First-principles data

1. InAlSbAs in P3m1: r²SCAN mean atomic volume 29 Å³/atom
2. Ni$_{2}$Ag$_{3}$ in Immm, using the Ni$_{2}$Cu$_{3}$ cell parameters: r²SCAN Debye temperature Θ$_{D}$ from the average sound velocity 420.1 K
3. Sr$_{3}$CaO$_{4}$ in Pm$\bar{3}$m: r²SCAN Poisson's ratio from the Hill-averaged bulk and shear moduli 0.232, v$_{L}$ (polycrystal) 6.313 km/s, polycrystalline transverse sound velocity 3.729 km/s, Debye temperature Θ$_{D}$ from the average sound velocity 483.2 K
4. Sc$_{2}$Al$_{3}$BN$_{6}$ in R3, biaxial ε$_{∥}$ = +2%, (0001) plane: SOGGA mean atomic volume 11 Å³/atom
5. Pt$_{3}$Zn$_{4}$ in R$\bar{3}$m: PBEsol K$_{0}$ 160 GPa
6. Sc3Zn4Si4 in Immm: PET-OMat-S (machine-learned potential) (remark: without LO-TO splitting) highest-frequency Γ mode without LO–TO splitting 360 cm⁻¹
7. K$_{2}$LiRhF$_{6}$ in Fm$\bar{3}$m: PET-MAD-S 1.6 (machine-learned potential) mean atomic volume 13 Å³/atom
8. Y$_{2}$Pt$_{4}$ZnPb$_{3}$ in P$\bar{4}$m2: r²SCAN spectral reflectance at 589 nm 57.47 %, refractive index at 589 nm 2.947, optical constant k at λ = 589 nm 3.483, refractive index at 193 nm 1.470, optical constant k at λ = 193 nm 1.986
9. scheelite-type LuVO$_{4}$: PBEsol hole eff. mass (directional harmonic avg.) 1.999 m0
10. VWRh$_{10}$ in Imm2: HSE06 (remark: doubtful: it includes the strain energy of another functional's geometry) heat of formation -0.3 eV per atom
11. Hf$_{2}$Ti$_{2}$MoIr$_{3}$ in I$\bar{4}$m2, biaxial ε$_{∥}$ = -0.5%, (001) plane: SCAN+rVV10 (remark: doubtful: the average over energy may be far from the value at the Fermi level itself, and can even change the other way) DOS within ~0.2 eV of E$_{F}$ 0.451 states/eV per atom
12. RbICl$_{6}$ in R$\bar{3}$m: r²SCAN heat of formation -0.8 eV per atom
13. MnCo$_{2}$Zn$_{3}$ in Cmmm: PBEsol cell length a 3.617 angstrom, unit-cell edge length b 10.84 angstrom, c 3.667 angstrom, volumetric mass density 8.519 g/cm³, mean NN distance 2.544 angstrom, distance from cobalt to the closest atom in its first coordination shell 2.554 angstrom
14. Sr2CrTaO6 in P4/mbm: evGW0@r2SCAN (remark: not the ground state) calculated band gap 1.7 eV
15. La$_{3}$In$_{2}$Ga in P$\bar{3}$m1, biaxial ε$_{∥}$ = +0.8%, (11$\bar{2}$0) plane: MACE-MPA-0 (machine-learned potential) strain energy 0.968 meV atom⁻¹, average in-plane stress (tensile positive) 0.639 GPa
16. Y$_{7}$Ni$_{2}$TeSe in Imm2, +0.5% axial strain in the [001] direction: r²SCAN mean atomic volume 26 Å³/atom